Simulation summary

- SrVO3(001)/BaTiO3(001)/SrRuO3(001) stack, listed top to bottom, with both electrodes SrO-terminated and tetragonal P4mm BaTiO3, short-circuited, 17 cation planes thick, ending in TiO2, cubic perovskite SrRuO3 and cubic perovskite SrVO3 strained to fit the film, abrupt single-domain model, polarized away from the top interface: PBEsol on r2SCAN+rVV10 geometries (remark: not checked against measurements; sensitive to spin; a band edge is near the Fermi level in r2SCAN+rVV10, so carriers may spill into the film) out-of-plane electric field in the film (negative when opposite to the polarization) -1.1 MV/cm
- ZrO2:(Al,Cl) in the polar Pca2₁ phase, 6.25% cation-site Al and 3.12% anion-site Cl, zero stress, single Zr30Al2O62Cl2 SQS, single domain, axis 1 ∥ long axis, axis 3 ∥ P (fluorite reference): r2SCAN+rVV10 (remark: not checked against measurements; uncertain, as one strain is very soft) d33 -2.9 pm/V, d31 -7.0 pm/V, d32 -3.5 pm/V, d15 -7.0 pm/V, d24 6.7 pm/V
- BaTiO3 [P4mm], cleavage on the (001) plane, tetragonal perovskite structure, cut between atomic planes 1.97 Å apart, with O outermost on one side and Ba on the other: r²SCAN (remark: not checked against measurements; in r2SCAN the structure is unstable, or nearly so, even before it's strained; may depend on the slab's thickness) relaxed cleavage energy (sum over both faces, 1×1 cell) 2.71 J/m², rigid W_sep (both faces together, unrelaxed) 3.10 J/m², unrelaxed cleavage energy per broken bond 0.76 eV
- C–F bond scission in CF* to give C* and F* on Ru(0001) at a precoverage of 3.9 C/nm², 1.02 nm² of surface per periodic cell: harmonic transition-state theory on rev-vdW-DF2 (remark: this method missed its lab check on clean surfaces' barriers; the layer rearranges into a higher form than its reference, and a lower one may exist; the search may have missed a lower arrangement of the layer) log₁₀ of the forward rate constant k_f (s⁻¹) at 200 °C -1.2, log₁₀ of the forward rate constant k_f (s⁻¹) at 300 °C 1.3, log₁₀ of the forward rate constant k_f (s⁻¹) at 400 °C 3.0, common logarithm of the rate constant of the back reaction in s⁻¹ per site, at 300 °C and unit coverages 3.7
- HfB2 (hafnium diboride) [P6/mmm], vacancy-mediated migration of silicon, replacing hafnium, with a hafnium-site vacancy as its partner: PBEsol on r2SCAN geometries (remark: not checked against measurements; may not be converged with the cell's size) E_b(solute–vacancy), with E_b > 0 for attraction 0.91 eV
- Si2N2O (disilicon dinitride oxide) [Cmc21], Al(Si)-P(Si) associate, charge -1, spin 1/2, about C1 symmetry, nucleus: Al with 1 O at 1.78 Å and 3 N at 1.82 to 1.84 Å, part of the defect, 2.9 Å from the atom with the most spin: PBEsol on HSE06 geometries (remark: this charge is never the stable one) ²⁷Al quadrupolar coupling constant 5.87 MHz, Voronoi spin population of the atom 0.004 electrons
- α-cristobalite SiO2(101) with a single-silanol density of 4.9 nm⁻², band of the Si-O stretch of OH bonded to Si (mixed with the bend of OH bonded to Si; motion of the slab's own bonds; 5 modes per cell) at the reacting site before the step O-H* + Hf(NEtMe)4 → O-Hf(NEtMe)3* + HNEtMe, cell covering 1.6 square nanometres: r2SCAN+rVV10 (remark: such values missed their lab check in r2SCAN+rVV10) intensity-weighted band center in the harmonic approximation 915 cm-1, harmonic wavenumber after deuteration (H → D) 873 cm-1
- amorphous indium gallium zinc oxide with an atomic ratio of In:Ga:Zn = 3:2:1, O atom (bonded to 3 In and 1 Zn; 2.92 Å from the defect) at interstitial H (charge +1; as a hydroxyl; nearest metals In at 2.4 Å, In at 2.6 Å, Ga at 3.0 Å, In at 3.1 Å and In at 3.3 Å): LAK on r2SCAN geometries (remark: such values missed their lab check; a learned potential made the glass) C_Q(¹⁷O) 1.60 MHz
- amorphous In-Ga-Zn oxide (In:Ga:Zn = 1:3:6), Zn atom (bonded to 4 O; 3.49 Å from the defect) at interstitial H (charge -1; as H on metal; nearest metals Zn at 1.6 Å, Zn at 1.8 Å, Ga at 2.5 Å, Zn at 3.1 Å and In at 3.2 Å): LAK on r2SCAN geometries (remark: such values missed their lab check; a learned potential made the glass; usually not the lowest form at this charge) ⁶⁷Zn NQCC (C_Q) -14.3 MHz
- cubic scandium oxide [Ia-3], Zr(Sc)-Zr(Sc) associate, charge state 0, at the Sc site coordinated by 6 O at 2.08–2.16 Å: r²SCAN (remark: such values missed their lab check) initial-state O 1s core-level binding energy shift relative to the pristine crystal for an atom 1.3 Å from the defect center 0.47 eV, initial-state O 1s core-level binding energy shift relative to the pristine crystal for an atom 2.5 Å from the defect center 0.29 eV, O 1s binding-energy shift from the defect-free crystal in the initial-state approximation (average of 2 atoms 2.7 Å from the defect center) 0.29 eV, initial-state O 1s core-level binding energy shift relative to pristine bulk for an atom 2.8 Å from the defect center (3rd highest value among 3 inequivalent site types at that distance) 0.13 eV, initial-state ΔE_B(O 1s) w.r.t. perfect crystal (one atom at r = 2.8 Å from defect center, 2nd highest value of 3 site types at this r) 0.20 eV, initial-state O 1s core-level binding-energy shift relative to the perfect crystal (single atom 2.8 Å from the defect center, highest value among 3 inequivalent sites at that distance) 0.28 eV
- polar Pca2₁ ZrO2 containing Al on 12.5% of cation sites together with compensating O-site vacancies on 3.12% of O sites, epitaxially strained to the (111) plane of the polar phase at +2% biaxial strain, in its own lowest-energy orientation, single Zr28Al4O62 SQS: HSE06 on r2SCAN+rVV10 geometries (remark: not checked against measurements; the best-oriented polar phase is strongly distorted) computed band gap E_g (counting any defect levels) 5.3 eV
- gaseous Mn(C4H11NO)(acac)2 (C4H11NO has SMILES CN(C)CCO), from the crystal with space group P-1, 2 formula units per primitive cell: r2SCAN on an unrelaxed geometry taken from a crystal ΔE(S = 5/2 → S = 3/2) 157 kJ/mol, ΔE(S = 5/2 → S = 1/2) 193 kJ/mol
- Si–Ge bond cleavage in Si(OH)3-GeH3 (a cluster model of SiGe) by aqueous F⁻ in the presence of NH4⁺, associative route in 1 M pre-associated etchant with 3 extra explicit solvent waters: LC-ωPBE-D3(BJ)/SMD//B3LYP-D4 (remark: this method missed its lab check) free energy of the product complex with respect to the isolated reactants at 25 °C -68.3 kJ/mol
- AlN (0001) face with adsorbed fluorine (F/top-layer Al atomic ratio = 0.75), surface Al atom (bonded to F and 3 N; 1.7 Å below the adsorbate-free surface's top heavy atom; one of 2 alike) beside reacted GaMe3 (split into C2H6Ga (on Al and F) and CH3 (on Al)), θ = 1.00 nm⁻²: r2SCAN on r2SCAN+rVV10 geometries (remark: the slab has an unscreened polarization field; other products may be lower) initial-state Bader charge of Al (no core hole) 2.43 e, final-state partial charge on Al from Bader analysis, including the charge of the core hole 2.79 e, range (max − min) of Al 2p3/2 shifts over like atoms in the initial-state approximation 0.11 eV
- elementary step NH* → H* + N* on NH/Mo(321) (14.4 NH nm⁻² preadsorbed), 1.11 nm² of surface per periodic cell: optB88-vdW//rev-vdW-DF2 (remark: not checked against measurements; the layer rearranges into a higher form than its reference, and a lower one may exist; the search may have missed a lower arrangement of the layer) surface reaction energy ΔE, each adsorbate in its own cell -0.52 eV
- a-In-Zn-O (cation ratio In:Zn = 1:3), Zn atom (bonded to 4 O at 1.93 to 1.98 Å), no defects, quench #6: r2SCAN with semicore states (remark: such values missed their lab check; a learned potential made the glass) ⁶⁷Zn NQCC (C_Q) 15.2 MHz
- InGaZnO4 (IGZO) [P2/m], Li(Zn)-F(i) associate, ordered cations, spin moment of 3 μB in the +1 charge state and 2 μB in the 0 charge state, with the 0 state in a metastable geometry: DD-r2SCAN (remark: the same atoms are lower as another defect; from an extrapolated curve; such barriers missed their lab check, and real ones can be far lower) classical electron trapping barrier from configuration-coordinate potential energy curves, defect charge +1 before capture 0.49 eV, nonradiative electron capture barrier in the Marcus approximation, charge state +1 before capture 0.75 eV, classical activation energy for hole capture at charge 0, from the CC diagram 0.01 eV, Marcus barrier for valence-band hole capture by the 0 charge state 0.03 eV
- BN (boron nitride) [F-43m], Vac(B)-H(i) associate, charge -1, spin 1/2, about Cs symmetry, nucleus: B with 4 N at 1.52 to 1.58 Å, 1.52 Å from the atom with the most spin: HSE (remark: in a test radical the isotropic part was over 25% off the all-electron value) A(¹¹B) principal value (smallest in magnitude) -14.0 MHz, intermediate-magnitude principal value of A(¹¹B) -21.5 MHz, ¹¹B principal hyperfine component A_zz (largest in magnitude) -22.3 MHz, core polarisation term of the ¹¹B isotropic HFCC 2.22 MHz
- a-In-Zn-O (cation ratio In:Zn = 2:1), Zn atom (neighbours O at 1.92, 1.95 and 1.97 Å; H at 1.81 Å; nearest metal Zn at 3.06 Å; 1.81 Å from the defect) at interstitial H (charge -1; as H on metal; nearest metals Zn at 1.8 Å, In at 1.9 Å, Zn at 2.3 Å, Zn at 2.9 Å and In at 3.5 Å): HSE06 on r2SCAN geometries (remark: such values missed their lab check; a learned potential made the glass; usually not the lowest form at this charge) ⁶⁷Zn NQCC (C_Q) 27.5 MHz, η (EFG) 0.65
- bulk PdCl2 [Pnnm], etch reaction PdCl2(s) + 2 Hhfac(g) → Pd(hfac)2(g) + 2 HCl(g): rev-vdW-DF2//r2SCAN+rVV10 (remark: only r2SCAN+rVV10 has a lab check's verdict) overall reaction energy, normalized per atom removed 1.22 eV
- alpha-Al2O3 [R-3c], Hf on Al's site next to N on O's site, in its lowest form at each charge: r²SCAN (remark: not checked against measurements) lowest principal elastic dipole moment at charge 0 (positive sign: defect expands the lattice) 16.8 eV, intermediate principal elastic dipole component, charge 0 (sign convention: positive = expansive) 20.2 eV, elastic dipole tensor, max. principal value (q = 0, > 0 for expansion) 21.9 eV
- clean Ta(110), reaction H2O → OH* + H* (dissociative adsorption), cell cross-section 1.23 nm² parallel to the surface: r2SCAN+rVV10 (remark: this method missed its lab check on barriers) surface reaction barrier from the adsorbed reactant, E_act 0.12 eV, TS energy vs. separated reactants -0.76 eV, E_a,rev 2.75 eV
- gas-phase dissociation SeMe(NHtBu)⁺ → Se(NHtBu)⁺ + CH3: ωB97M-V//ωB97X-D3(BJ) (remark: not checked against measurements; the ion is at best metastable) D(0 K) 2.72 eV
- Si_2Ge≡Ge• dangling bond with added O, near the SiO2/relaxed Si0.5Ge0.5(001) interface, within Si0.5Ge0.5, 0.9 Å from interface no. 1: HSE (remark: one site in one model; the site was built around H, so may be tight; a lower structure may be missing; the passivant also bonds to other atoms; its rebonding leaves an atom further out short of a bond; not checked against measurements) binding energy of O relative to a free O atom (positive if bound), charge state +1 before and after binding 6.50 eV, binding energy of O relative to a free O atom (positive if bound), charge state 0 before and after binding 6.05 eV, binding energy of O relative to a free O atom (positive if bound), charge state -1 before and after binding 5.58 eV, energy released on binding a free O atom when E_F lies at the top of the Si0.5Ge0.5 valence band 6.10 eV, BE w.r.t. free O atom (positive = bound, midgap E_F in Si0.5Ge0.5) 5.89 eV, binding energy with respect to free atomic oxygen for a Fermi level at the Si0.5Ge0.5 conduction-band edge (positive means favourable) 5.58 eV
- Cu (copper) [Fm-3m], (100) cleavage through a layer of substitutional Cr on Cu sites, Cr areal density 3.92 nm⁻², i.e. 1 per 4 in-plane primitive cells, uncharged cell, interlayer spacing 1.79 Å at the cut: r2SCAN+rVV10 on r2SCAN geometries (remark: not checked against measurements) change in unrelaxed cleavage energy per Cr atom with respect to the pristine crystal -0.04 eV, critical stress σ_c for rigid cleavage, estimated at the r²SCAN peak-stress opening 24.8 GPa, relative change in cohesive strength vs. the pure crystal (estimated at the r2SCAN peak-stress separation) -1.7 %
- Hf [P63/mmc], Ag migration by the interstitial mechanism: PBEsol on r2SCAN geometries (remark: the same calculation in r2SCAN missed its lab check) E_saddle,max − E_sub 3.33 eV
- Ir (iridium) [Fm-3m], [1-12]-oriented step edge on the (110) face, mean for Ir atoms coordinated by 11 atoms within 3.25 Å, non-reconstructed (7 5 -1) vicinal with single-height steps separating terraces of width 6.6 Å: GGA-PBEsol outward displacement from the bulk position normal to the vicinal surface 0.04 angstrom, average bond length change relative to bulk -0.4 %, centre of gravity of the occupied d states referenced to the Fermi energy -3.70 eV
- surface reaction CH3N* → CH3* + N* on aluminum-terminated D023-ZrAl3(110): RPBE//rev-vdW-DF2 (remark: not checked against measurements) surface reaction energy ΔE, each adsorbate in its own cell -0.27 eV
- m-ZrO2(-111) fluorinated to 18.0 F per nm², reaction Zr* + NH3(g) → Zr(NH3)* at a top Zr atom (originally bonded to 6 F; already out on the surface, 6.4 Å from its lattice site), for a reconstructed variant of the surface, lateral cell area 1.33 nm²: HSE06-D3(BJ)//r2SCAN+rVV10 (remark: not checked against measurements; includes a rearrangement of the surface; the surface has many rebuilt forms, and lower ones may exist; the surface is metastable, as it has a lower form) reaction energy ΔE for taking up the ligand -1.28 eV
- reaction SiH4* → SiH3* + H* on Si-terminated IrSi(011) (axes b < a < c) precovered with 2.5 CH2CHCH2 per nm², 1.57 nm² of surface per periodic cell: r2SCAN+rVV10//rev-vdW-DF2 (remark: the same calculation in rev-vdW-DF2 missed its lab check on clean surfaces' barriers; the top lies below the separated reactants or products) reaction barrier measured from the adsorbed reactant -0.01 eV, E_a,rev (from separately adsorbed products) 2.35 eV
- Ta2AlC [P63/mmc], Ca migration by the vacancy mechanism, starting from Ca on Al's site and a vacancy of Al, whose lowest pair has Ca moved to Ta's site: r²SCAN local magnetic moment on Ca in the most stable configuration 0 μ_B, relaxation volume Ω_rel of the lowest-energy state 10.5 Å3, closest Ca-C contact in the lowest-energy structure 2.43 angstrom, closest Ca-Al contact in the lowest-energy structure 2.82 angstrom, closest Ca-Ta contact in the lowest-energy structure 2.92 angstrom
- wurtzite GaN [P63mc], Si on Ga's site next to Zn on Ga's site, charge 0, C1 symmetry, local vibrational mode: the 6th highest of 8, in a phonon gap: r²SCAN (remark: its lab check passed, but had no case like this) isotopic shift Δν in the harmonic approximation (³⁰Si relative to ²⁸Si at the Si atom of the defect) -5.9 cm-1